With r²SCAN, we obtain for BiGaO3 (Pcca) (+1.5% biaxial strain in the (010) plane, other dimensions held) a mean electronic relative permittivity of 4.724 and a long-wavelength refractive index (mean over directions) of 2.173.
With r²SCAN, we obtain for Ba₃Sc₄O₉ (R3̄) (under biaxial strain of +4.5% in the (112̄0) plane, other dimensions fixed) a mean electronic relative permittivity of 4.263 and a long-wavelength refractive index (mean over directions) of 2.065.
With r²SCAN, we obtain for Cu₂CdTiS₄ (I4̄2m) (under uniaxial strain of -1.5% in the [100] direction, other dimensions fixed) (remark: doubtful) a mean electronic relative permittivity of 9.657 and a long-wavelength refractive index (mean over directions) of 3.107.
Calculations on tricalcium tungstate (C2/m) (+3% strain applied along the [100] axis) with AK13 yield a mean electronic relative permittivity of 3.787 and a long-wavelength refractive index (mean over directions) of 1.946.
Calculations on MgLa₂SiO₆ (C2/m) (using the MgLa₂TiO₆ cell parameters) with r²SCAN yield a mean electronic relative permittivity of 4.312 and a long-wavelength refractive index (mean over directions) of 2.077.
With r²SCAN, we obtain for antifluorite Li2Te (Fm-3m) a mean electronic relative permittivity of 4.559, a long-wavelength refractive index (mean over directions) of 2.135 and a birefringence (extraordinary less ordinary index) of 0.000.
With PBEsol, we obtain for RbCdSbBr₃Cl₃ (P1) a mean electronic relative permittivity of 3.477 and a long-wavelength refractive index (mean over directions) of 1.865.
Calculations on Rb₂K₃NaF₆ (C2) with r²SCAN+D3(BJ) yield a mean electronic relative permittivity of 1.935 and a long-wavelength refractive index (mean over directions) of 1.391.